{"formula": "KRa2BiO5", "sg": "Immm", "xc": "r2SCAN", "electron DOS mass mde [m_0]": 0.59, "effective density of states in the conduction band at 300 K [cm^-3]": 1.1e+19, "energy difference between the first and second conduction bands [eV]": 2.26, "hole mass [m_0]": 3.3, "m*_DOS,h [m_0]": 6.2, "valence band effective density of states Nv at 300 K [cm^-3]": 3.9e+20}
{"formula": "Sr6Si2NBr", "sg": "Fm-3m", "xc": "r²SCAN+rVV10", "electron DOS mass mde [m_0]": 0.36, "effective density of states in the conduction band at 300 K [cm^-3]": 5.5e+18, "energy difference between the first and second conduction bands [eV]": 0.00, "hole mass [m_0]": 0.12, "m*_DOS,h [m_0]": 0.33, "valence band effective density of states Nv at 300 K [cm^-3]": 4.7e+18}